tetragonal PuCu₂Si₂ (100) [I4/mmm], 7.9-Å-thick slab; DFT-LDA (remark: not the ground state; doubtful: it includes the strain energy of another functional's geometry); E_surf 1.97 J/m^2
rhombohedral SrAu₆Ge (10-10) [R-3m], 9.9-Å-thick slab; r²SCAN; E_surf 0.61 J/m^2
monoclinic Ta₃Mo (100) [C2/m], 13.8-Å-thick slab; PET-MAD-S 1.6 (machine-learned potential); E_surf 2.71 J/m^2
trigonal InGa₃N₂As₂ (11-20) [P3m1], 3.6-Å-thick slab; r²SCAN (remark: doubtful: the cells may differ in a second way, such as a distortion that only some of them made, so their differences needn't come from the stated change); E_surf -0.02 J/m^2
Ru2Rh3Pt4 [C2/m], (100) surface, 16.4 Å film; PET-MAD-S 1.6 (machine-learned potential); E_surf 2.80 J/m^2
CaZr4Zn5 [P4/mmm], (101) surface, 6.6 Å film; r²SCAN+rVV10; E_surf 1.93 J/m^2
monoclinic Cd₂HgSe₂Te (010) [Cm], 6.6-Å-thick slab; GGA-PBEsol; E_surf 0.28 J/m^2
cubic Au₁₂Ge (001) [Im-3], 11.5-Å-thick slab; HSE (remark: doubtful: it includes the strain energy of another functional's geometry); E_surf 0.86 J/m^2
monoclinic PtPd₃P (100) [C2/m], 10.9-Å-thick slab; GGA-PBEsol; E_surf 1.62 J/m^2
tetragonal YIr₄Ga₆ (001) [I-42m], 9.2-Å-thick slab; GGA-PBEsol; E_surf 1.75 J/m^2
tetragonal Rb₂CdF₄ (001) [I4/mmm], 13.8-Å-thick slab; HSE; E_surf 0.19 J/m^2
RbCaCO3F [P-6m2], (11-20) surface, 10.2 Å film; HSE12 (remark: doubtful: it includes the strain energy of another functional's geometry); E_surf 0.40 J/m^2
monoclinic ScBiO₃ (001) [P2₁/c], 15.0-Å-thick slab; MACE-MPA-0 (machine-learned potential); E_surf 0.39 J/m^2
tetragonal Cd₃Hg₂S₄Se (100) [I-4m2], 4.2-Å-thick slab; r²SCAN+D3(BJ) (remark: doubtful: it includes the strain energy of another functional's geometry); E_surf 0.40 J/m^2
V2CSn MAX phase [P63/mmc], (11-20) surface, 6.2 Å film; r²SCAN; E_surf 2.10 J/m^2
tetragonal SrNiGe₃ (100) [I4mm], 4.3-Å-thick slab; HSE (remark: doubtful: it includes the strain energy of another functional's geometry); E_surf 0.84 J/m^2
tetragonal La₂IrRhB₂N₂ (001) [P-4m2], 15.0-Å-thick slab; PET-OMAD-S (machine-learned potential); E_surf 0.65 J/m^2
orthorhombic Nb₂Mo₃Si₁₀ (010) [Fmmm], 8.0-Å-thick slab; PET-OMat-S (machine-learned potential); E_surf 1.97 J/m^2
tetragonal BaYPt₂ (110) [P4/mmm], 10.1-Å-thick slab; DFT-LDA (remark: doubtful: it includes the strain energy of another functional's geometry); E_surf 0.95 J/m^2
tetragonal In₄SnTe₅ (001) [I4/mmm], 15.5-Å-thick slab; MACE-MPA-0 (machine-learned potential); E_surf 0.14 J/m^2
LaCuAuGe2 [I-4m2], (100) surface, 4.3 Å film; SevenNet-0 (machine-learned potential); E_surf 0.79 J/m^2
tetragonal Nb₅In (110) [P4/mmm], 9.6-Å-thick slab; BEEF-vdW (remark: doubtful: it includes the strain energy of another functional's geometry); E_surf 1.97 J/m^2
triclinic InAlSe₂ (010) [P-1], 20.2-Å-thick slab; PET-MAD-S 1.6 (machine-learned potential); E_surf 0.16 J/m^2
LiO2 [Pbca], (100) surface, 7.7 Å film; GGA-PBEsol; E_surf 0.49 J/m^2
HfZrN2O [I4mm], (100) surface, 4.0 Å film; r²SCAN; E_surf 1.11 J/m^2
monoclinic chromium diphosphide (100) [C2/m], 14.1-Å-thick slab; PET-MAD-S 1.6 (machine-learned potential); E_surf 1.54 J/m^2
Mn4RhCo3 [I4/mmm], (100) surface, 6.1 Å film; r²SCAN+rVV10; E_surf 2.57 J/m^2
tetragonal Rb₄KF₅ (100) [I4/mmm], 5.9-Å-thick slab; r²SCAN; E_surf 0.41 J/m^2
tetragonal TiPd₈ (001) [I4/mmm], 7.7-Å-thick slab; MEAM (force field); E_surf 2.03 J/m^2
monoclinic In₃Ga₂P₅ (100) [C2], 18.0-Å-thick slab; DFT-LDA (remark: doubtful: it includes the strain energy of another functional's geometry); E_surf 1.24 J/m^2
BaCaS2 [P63/mmc], (11-20) surface, 6.2 Å film; r²SCAN+rVV10+SOC; E_surf 0.87 J/m^2
trigonal Nb₃TiC₂Ge₂ (11-20) [P3m1], 6.3-Å-thick slab; SevenNet-l3i5 (machine-learned potential); E_surf 1.99 J/m^2